First-principles data

HISS+SOC predicts that the (010) surface of Ag2TeS3 [Cc] (17.0 Å film) has an electron affinity χ of 3.33 eV.
r2SCAN predicts that TiCsSeS2 (110) [P-1] (3.4 Å thick film) has an electron affinity χ of 3.28 eV.
TASK predicts that a sheet of SnZrO3 [R-3] (2 layers) has an electron affinity χ of 1.88 eV.
HSE06 predicts that the (010) surface of magnesium cadmium mercury telluride MgCdHg3Te5 [Imm2] (4.6 Å thick film) has an electron affinity χ of 3.50 eV.
HSE03+SOC gives a sheet of GeTe [P3m1] (2 layers) (remark: doubtful: this k-mesh is coarse for a metal) an electron affinity χ of 4.03 eV. Measurements on GeTe (R3m) find an electron affinity of 4.2 eV (2e+20 carriers per cm³, from Al-Al2O3-GeTe junction, tunnelling).
r2SCAN gives Si2GeN4 (010) [P21/m] (4.4 Å thick film) an electron affinity χ of 5.15 eV.
r2SCAN predicts that the (110) surface of Cs3BAs2 [C2/c] (6.7 Å film) has an electron affinity χ of 0.97 eV.
vdW-DF2 predicts that FeNaO6I (11-20) [P312] (5.0 Å thick film) (remark: doubtful) has an electron affinity χ of 6.27 eV.
optB86b-vdW predicts that a sheet of MgTeMoO6 [P21212] (2 layers) has an electron affinity χ of 5.00 eV.
LDA predicts that Rb2PoCl6 (101) [I4/m] (11.9 Å thick film) has an electron affinity χ of 3.67 eV.
N12 gives the (110) surface of sodium indium bromide Na4InBr5 [I4/m] (13.5 Å thick film) an electron affinity χ of 1.63 eV.
HSE06 predicts that the (10-11) surface of yttrium chromium oxide YCr2O6 [P-31m] (12.7 Å thick film) has an electron affinity χ of 4.93 eV.
LDA predicts that a sheet of CdCl2 [R-3m] (1 layer) has an electron affinity χ of 4.40 eV.
LDA predicts that a two-dimensional (2D) nanosheet of Ga6Te4SeS [Cm] (thickness of 2 layers) (remark: doubtful) has an electron affinity χ of 4.23 eV.
r2SCAN gives a two-dimensional (2D) nanosheet of AlGaSeS [P-3m1] (1 layer thick) (remark: doubtful) an electron affinity χ of 3.39 eV.
LDA predicts that the (100) surface of MgZnO2 [Pmmn] (6.0 Å film) has an electron affinity χ of 3.85 eV.
LDA+U gives a two-dimensional (2D) nanosheet of vanadium(V) oxide [P21/c] (1 layer thick) an electron affinity χ of 6.24 eV. Measurements on V2O5 (Pmmn) find an electron affinity of 6.46 eV.
LDA predicts that the (100) surface of scandium gold oxide Sc3AuO6 [P-1] (12.7 Å thick film) has an electron affinity χ of 4.01 eV.
HSE06 predicts that the (001) surface of Rb2CuCl2Br2 [Cmce] (10.7 Å film) has an electron affinity χ of 4.96 eV.
rSCAN gives the (100) surface of MgCd4S5 [I-4m2] (8.2 Å film) an electron affinity χ of 4.06 eV.
PBEsol gives Hg3S2Se (010) [Cmc21] (3.6 Å thick film) an electron affinity χ of 4.44 eV.
HSE06 predicts that a (10-11) film of AlP3 (about 10 Å thick) (remark: doubtful: this k-mesh is coarse for a metal) has an electron affinity χ of 3.76 eV.
HSE06 predicts that the (11-20) surface of potassium scandium selenide KScSe2 [R3m] (17.7 Å thick film) has an electron affinity χ of 2.39 eV.
BLYP+D3(BJ) predicts that the (010) surface of cesium lithium cadmium oxide CsLiCdO2 [P-1] (16.9 Å thick film) has an electron affinity χ of 1.70 eV.